Relaxed structures from a DFT study of interstitial F near the interface of amorphous HfO2 on amorphous In3GaZn2O8

They can include metastable forms and reference structures, such as a clean host or a free molecule. Learned potentials proposed many of the starting structures, and made any amorphous part.

A periodic cell (FGa20Hf80In60O320Zn40, net moment 1 μB), relaxed in HSE06:
521
Lattice="11 11 0 -11 11 0 0 0 26.6804" pbc="T T T"
O 7.927 12.123 0.064
O 5.17 14.399 0.056
In -9.296 9.306 0.232
O 4.315 5.584 0.251
In 1.78 9.131 0.269
O 4.347 16.924 0.338
O -6.01 11.094 0.566
O 4.04 11.152 0.591
O 3.574 8.185 0.654
O -7.538 8.372 0.723
Ga 0.787 4.038 0.773
Ga 0.848 15.135 0.785
O -0.494 5.376 0.946
In -1.378 12.895 0.946
In -1.34 1.79 1.02
O 6.651 9.701 0.99
O -0.394 16.526 1.011
O 0.458 7.752 1.14
Zn 4.715 12.864 1.108
O 0.309 18.917 1.059
Zn -5.878 12.929 1.151
O -3.956 5.392 1.436
Zn -4.05 7.487 1.45
Zn 6.831 7.352 1.539
O -3.503 9.666 1.467
O -4.015 16.277 1.466
O -2.087 7.371 1.591
O -2.239 18.473 1.573
In -1.313 9.408 1.788
In -1.215 20.394 1.823
O 0.563 2.557 1.941
O 0.821 10.209 1.86
O -10.236 10.303 1.937
Zn 7.117 11.469 1.878
In -9.014 11.992 1.902
O 1.945 5.012 1.958
In 3.697 6.428 2.041
In -6.144 9.571 1.963
In 4.711 9.588 1.973
O 0.572 13.68 1.97
O 1.985 16.122 1.991
Zn 5.765 15.101 2.055
In 3.654 17.606 2.133
Zn -3.726 11.415 2.279
In -2.103 16.328 2.294
Ga 0.697 17.519 2.33
In -2.125 5.258 2.378
Ga 0.748 6.406 2.409
O 9.066 11.263 2.449
In 1.736 11.989 2.443
O 6.27 13.24 2.449
O -1.69 11.426 2.496
O -7.402 13.202 2.463
O -4.521 13.284 2.549
O 3.43 13.184 2.608
Zn -4.995 15.127 2.619
O -1.889 3.168 2.802
O 5.314 7.631 2.76
O -5.615 7.691 2.763
O -1.855 14.265 2.756
O -7.848 10.468 2.96
O 2.173 7.29 3.228
O 3.095 10.392 3.176
O 2.057 18.45 3.196
Zn 3.005 3.827 3.323
Zn 3.034 14.93 3.337
O 5.811 10.725 3.45
O 4.652 16.069 3.353
O 4.598 5.036 3.49
O -5.189 10.74 3.548
O -0.49 5.944 3.67
O -0.509 17.003 3.654
In 1.561 20.335 3.731
In 1.55 9.132 3.759
O -0.683 9.101 3.89
Zn -6.743 11.882 3.875
Zn 4.32 11.903 3.89
Zn 7.563 13.388 3.895
O -0.714 20.116 3.921
In -0.049 3.352 4.039
Zn -3.176 13.439 3.997
In -0.024 14.518 3.991
O -3.118 16.638 4.222
O 0.578 1.29 4.344
O -3.073 5.652 4.271
O 0.659 12.325 4.32
In -1.053 11.113 4.55
In 9.865 11.126 4.527
In -5.209 6.548 4.613
In 5.724 6.618 4.679
In -1.762 7.391 4.665
In -1.784 18.401 4.67
O 1.812 3.992 4.785
O -3.718 8.11 4.842
O 7.258 8.129 4.809
O 1.829 15.028 4.814
O -2.972 11.691 4.966
O 7.955 11.704 4.956
In -4.378 9.936 5.322
In 6.611 9.971 5.272
O -7.57 12.322 5.51
O 3.485 12.338 5.534
O -1.222 14.685 5.639
O 3.808 17.917 5.637
O -1.207 3.699 5.687
O 3.816 6.901 5.714
O -3.948 14.107 5.686
O 7.035 14.098 5.667
O 1.816 9.191 5.803
O -9.163 9.32 5.774
Ga -2.933 15.677 5.849
Ga -2.919 4.64 5.86
In 2.579 5.256 6.24
O -4.703 5.519 6.343
O -6.276 9.72 6.315
O 4.726 9.71 6.308
In -9.516 12.101 6.265
In 1.545 12.165 6.279
In 2.593 16.298 6.264
O -4.687 16.541 6.349
Ga -7.652 8.468 6.516
O -0.314 11.034 6.529
O 10.598 11.009 6.54
O -1.13 7.921 6.556
Ga 3.354 8.457 6.569
O -1.131 18.912 6.555
Ga -6.774 11.409 6.912
Ga 4.255 11.396 6.936
Zn -5.503 14.601 6.881
Zn 5.49 14.598 6.872
Zn 0.294 9.15 7.008
In -3.398 12.432 6.968
In 7.605 12.435 6.954
Zn 0.284 20.16 6.978
O -3.575 10.364 7.204
O 7.394 10.364 7.189
O -5.457 12.573 7.394
O 5.552 12.579 7.42
O 3.827 4.263 7.503
O -2.222 5.298 7.478
O 1.005 5.511 7.508
O 3.826 15.27 7.511
O -2.201 16.302 7.454
O 0.997 16.517 7.507
In -0.44 3.967 7.69
In -0.443 14.973 7.67
O 0.826 2.235 7.931
Ga -1.866 7.029 7.945
O -8.288 11.28 7.919
O 2.719 11.274 7.914
O 0.844 13.261 7.934
Ga -1.868 18.033 7.949
O -1.944 2.303 8.084
O -1.922 13.3 8.066
Zn -4.634 6.042 8.167
Zn -4.65 17.053 8.175
O 2.821 19.095 8.247
O 2.854 8.095 8.311
In -0.701 11.57 8.573
In 10.279 11.564 8.577
O -3.476 7.55 8.742
O 7.522 7.552 8.741
O -4.672 15.078 8.804
O 6.327 15.077 8.815
O 0.469 9.754 8.883
O 0.465 20.75 8.868
Zn 1.465 6.715 9.001
Zn 1.464 17.72 9.001
In -3.979 9.648 9.084
In 7.016 9.664 9.078
O -0.607 7.013 9.295
O -0.608 18.011 9.294
Zn -5.588 12.314 9.413
Zn 5.415 12.327 9.431
Zn -8.883 12.915 9.365
Zn 2.115 12.942 9.384
In -8.397 9.771 9.526
In 2.613 9.792 9.541
In 4.298 4.455 9.553
O -5.988 10.383 9.57
O 4.994 10.394 9.575
In 4.306 15.464 9.555
O -1.974 10.036 9.733
O 9.023 10.031 9.733
O 7.28 12.239 9.737
O -3.717 12.26 9.714
In -2.987 14.359 9.749
In -2.99 3.35 9.756
O -0.973 4.225 9.804
O -5.734 6.411 9.836
O 5.261 6.405 9.83
O -0.976 15.227 9.793
O -7.024 13.446 9.89
O 3.975 13.456 9.9
O 2.653 5.64 10.26
Ga -0.51 8.789 10.272
O 2.657 16.648 10.257
Ga -0.512 19.791 10.262
O -0.586 1.184 10.528
O -0.583 12.188 10.524
O 1.308 8.01 10.728
O -8.691 11.432 10.746
O 1.309 19.021 10.712
Ga -1.208 5.894 10.788
O 2.304 11.447 10.751
Ga -1.21 16.896 10.783
In -4.002 7.043 10.986
In 6.996 7.05 10.985
In 3.764 7.182 11.112
O 6.625 9.065 11.145
In 3.778 18.167 11.146
O 1.64 2.951 11.193
O -2.998 5.258 11.175
O -4.364 9.06 11.156
In -2.493 11.577 11.242
O 1.639 13.961 11.191
O -3.002 16.261 11.161
O -1.847 7.654 11.336
In 8.512 11.569 11.257
O -1.848 18.654 11.329
O -7.435 9.134 11.533
O 3.559 9.141 11.548
Ga -5.845 10.117 11.534
Ga 5.151 10.127 11.54
In -0.398 3.015 11.588
In -0.399 14.019 11.585
O -2.494 2.695 11.774
O -2.493 13.698 11.766
Zn -10.249 11.373 11.853
Zn 0.747 11.373 11.858
In -7.441 12.906 11.925
In 3.555 12.917 11.936
O 4.035 4.054 12.113
In 2.026 4.77 12.116
O -0.205 9.676 12.095
O 4.037 15.06 12.121
In 2.025 15.778 12.112
O -0.206 20.675 12.09
O -0.133 5.222 12.176
O -5.58 11.865 12.219
O 5.415 11.881 12.223
O -0.137 16.221 12.171
O 5.388 6.745 12.534
O -5.59 6.738 12.556
In 1.312 8.305 12.798
In 1.313 19.308 12.787
Zn -2.961 4.199 12.914
Zn -2.953 15.208 12.902
O -2.943 10.696 13.019
O 8.046 10.682 13.025
In -1.886 8.791 13.093
In -1.885 19.788 13.087
O -0.174 1.509 13.165
O 2.591 6.582 13.187
O -0.172 12.515 13.163
O 2.6 17.59 13.164
Ga 4.966 5.094 13.267
Ga 4.972 16.086 13.284
O -8.38 12.005 13.568
O 2.615 12.004 13.571
O -5.797 9.843 13.675
O 5.201 9.859 13.671
O -4.615 15.086 13.779
O 6.388 15.084 13.814
O -0.312 7.479 13.87
O -0.307 18.478 13.865
O 1.23 3.929 13.963
Zn -5.132 8.037 13.995
Zn 5.867 8.049 13.961
O 1.234 14.929 13.954
O -3.27 7.758 14.131
O -3.278 18.718 14.077
Hf -4.627 11.39 14.213
Hf 6.355 11.422 14.213
Zn -7.623 10.367 14.332
Zn 3.371 10.363 14.338
O -1.808 4.587 14.425
Hf -0.036 5.569 14.378
O -1.818 15.601 14.423
Hf -0.034 16.567 14.38
O -8.763 8.766 14.647
Hf 1.196 2.025 14.692
O 2.227 8.762 14.665
Zn -1.208 11.746 14.699
Zn 9.797 11.731 14.713
Hf 1.197 13.033 14.695
O 4.327 5.294 15.01
O 4.318 16.3 15.018
O -5.775 12.904 15.085
O 5.2 12.93 15.106
Hf 3.136 6.986 15.342
O -10.492 10.956 15.395
O 0.494 10.964 15.405
O -2.907 11.417 15.398
O 8.076 11.451 15.382
Hf 3.134 17.998 15.351
Zn -2.707 17.698 15.549
Zn -2.713 6.727 15.599
O -0.554 2.441 15.673
O -6.102 7.971 15.693
O 4.891 7.974 15.652
O -0.554 13.459 15.658
O 1.479 5.922 15.829
Hf -5.158 14.874 15.75
Hf 5.816 14.896 15.79
O 1.485 16.908 15.815
O -5.118 10.75 16.194
O 5.862 10.779 16.184
O -8.53 13.38 16.236
O 2.462 13.376 16.248
O -0.999 5.942 16.266
O -7.862 10.711 16.293
O 3.119 10.723 16.289
O -0.993 16.941 16.265
Hf -1.752 3.86 16.447
O -4.045 5.445 16.4
O -3.502 13.783 16.376
O 7.481 13.801 16.392
O -4.016 16.416 16.379
Hf -1.747 14.864 16.455
Hf -9.615 9.73 16.675
Hf 1.372 9.746 16.68
Hf -6.633 12.199 16.847
Hf 4.342 12.214 16.863
O 7.641 7.926 17.033
O -3.349 7.928 17.105
Hf -5.179 8.929 17.223
Hf 5.818 8.93 17.18
O 2.479 18.824 17.249
O 2.51 7.838 17.29
Hf -3.19 11.902 17.323
Hf 7.787 11.909 17.313
O -6.29 14.366 17.326
O -0.2 8.283 17.399
O 4.66 14.388 17.359
O -0.193 19.292 17.361
O 0.123 4.105 17.614
Hf 0.629 6.405 17.646
O 0.149 15.121 17.612
Hf 0.661 17.421 17.643
O -1.514 10.667 17.702
O 9.482 10.688 17.651
Hf 2.002 3.301 17.917
Hf 2.031 14.32 17.929
O -2.378 4.645 18.237
O -1.727 13.076 18.23
O -1.759 2.07 18.254
O -5.025 12.25 18.325
O 5.956 12.283 18.348
O -2.376 15.633 18.254
Hf -3.927 17.023 18.333
Hf -1.953 19.805 18.309
Hf -3.924 6.018 18.368
O 5.313 7.397 18.412
Hf -1.942 8.797 18.396
O -5.686 7.39 18.453
O 4.503 9.904 18.507
O 7.221 10.017 18.466
O -9.692 10.662 18.473
O 1.308 10.677 18.477
O -6.485 9.893 18.556
O -3.758 10.009 18.556
O 2.171 5.178 18.692
O -7.614 12.888 18.673
O 3.371 12.891 18.704
O 2.198 16.196 18.717
O 0.907 2.113 19.123
O 0.908 13.141 19.135
Hf -0.51 0.554 19.224
Hf -0.485 11.562 19.239
Hf 3.586 8.16 19.34
O -5.032 15.816 19.325
O 5.951 15.821 19.335
Hf -7.35 8.152 19.44
Hf -5.718 13.973 19.41
Hf -0.935 14.682 19.437
O -2.622 18.168 19.442
Hf -0.972 3.662 19.451
O -0.327 5.879 19.514
O -2.663 7.175 19.536
Hf 5.237 14.007 19.492
O -0.297 16.908 19.507
O 1.492 7.729 19.757
O 1.54 18.738 19.765
Hf 5.895 10.715 19.985
O -0.962 20.477 19.965
O -0.958 9.47 20.054
Hf -5.053 10.668 20.081
Hf -8.476 11.664 20.07
Hf 2.519 11.682 20.126
O -4.134 13.461 20.501
Hf 1.525 5.781 20.612
O 3.617 6.566 20.589
O 6.813 13.499 20.572
Hf 1.55 16.801 20.642
O -1.154 1.927 20.709
O 2.771 9.709 20.729
O -6.45 12.005 20.723
O -1.158 12.942 20.69
O 3.648 17.559 20.696
O -2.286 4.476 20.775
O -8.267 9.723 20.773
O 4.535 12.049 20.752
O -2.207 15.511 20.814
O -5.922 9.026 20.94
O 5.163 9.036 20.899
O 0.494 3.977 21.011
O -10.341 11.189 20.983
O 0.669 11.184 21.007
O 0.514 15.024 21.011
O -6.712 14.617 21.088
Hf -1.676 17.376 21.119
Hf -1.686 6.324 21.151
Hf 0.778 9.083 21.237
O 7.467 10.756 21.17
O 4.298 14.702 21.216
Hf 0.708 20.097 21.202
O -3.633 10.603 21.454
O -8.672 12.899 21.713
O 2.297 12.939 21.745
O 0.129 6.951 21.91
O 0.111 18.006 21.888
O -2.957 18.713 21.921
Hf -3.524 14.517 22.003
Hf 0.35 2.128 22.054
Hf 4.376 5.419 22.09
O -2.852 7.634 22.146
Hf 0.294 13.196 22.077
Hf 7.475 14.495 22.082
O -4.604 16.245 22.266
Hf 4.384 16.503 22.294
O -4.596 5.237 22.421
O 2.275 5.559 22.48
Hf 8.17 9.61 22.509
Hf 4.078 9.068 22.62
Hf -7.107 9.176 22.628
Hf -6.808 13.127 22.628
O 2.25 16.649 22.562
Hf -2.624 9.556 22.723
Hf 4.127 13.154 22.705
O -0.796 20.5 22.736
O 2.103 8.467 22.811
O 1.957 19.581 22.845
O -0.6 9.417 22.885
O -2.161 5.327 23.101
O 4.172 11.013 23.111
O 4.827 7.157 23.23
O -6.783 11.075 23.151
O -4.773 13.314 23.23
O -2.084 13.676 23.25
O -2.272 16.496 23.199
O -2.153 2.549 23.345
O -6.216 7.43 23.306
O 6.151 13.32 23.332
O -6.859 15.044 23.593
Hf -3.903 17.827 23.56
O 0.588 0.645 23.713
O 6.61 8.986 23.701
O 0.437 11.853 23.662
O 4.044 15.059 23.72
O 0.408 3.211 23.8
Hf -3.703 6.62 23.803
Hf 1.328 6.793 23.784
O 0.406 14.381 23.806
Hf 1.326 17.886 23.829
O -3.602 8.661 24.28
O 8.484 10.848 24.264
O -2.251 10.907 24.316
Hf -1.302 4.15 24.555
Hf -3.412 12.644 24.64
O 3.158 12.821 24.614
O -7.755 12.919 24.589
Hf -1.347 15.258 24.566
Hf -0.555 21.246 24.662
O 3.986 9.037 24.794
Hf -0.198 10.259 24.785
Hf 7.448 12.685 24.796
O -2.496 18.88 24.804
O -0.058 5.797 24.91
O -7.274 9.281 24.873
O -0.146 17.018 24.888
O -5.246 5.873 25.005
O 2.817 6.144 24.984
O -4.813 11.145 24.956
O -4.951 16.917 25.075
O 2.799 17.362 25.071
O 0.58 8.272 25.221
Hf 3.943 11.016 25.202
Hf 1.093 13.031 25.198
O 0.535 19.574 25.219
Hf 1.123 1.868 25.256
Hf -6.823 11.181 25.297
O 6.023 11.209 25.256
O -3.061 3.557 25.443
Hf 3.758 4.122 25.541
O -2.576 6.296 25.501
Hf 4.454 7.196 25.52
O 1.869 10.636 25.511
O -3.006 14.411 25.473
Hf -6.496 7.487 25.608
Hf 7.334 9.594 25.686
Hf 3.83 15.46 25.672
F -2.324 16.642 26.046
Hf -3.566 9.898 26.062
O -0.171 0.582 26.17
O -0.448 3.108 26.214
O -0.192 11.781 26.228
O -0.42 14.29 26.235
O 2.105 3.408 26.338
Zn -4.134 4.886 26.285
Hf -0.906 7.084 26.349
O -1.538 9.194 26.257
O -5.739 14.082 26.317
O 2.162 14.557 26.293
Hf -1.087 18.273 26.254
O 6.257 7.93 26.392
O 9.317 9.428 26.442
Zn -4.316 15.549 26.355
O -4.924 8.375 26.542
O -8.634 11.342 26.482
O -3.059 11.954 26.666
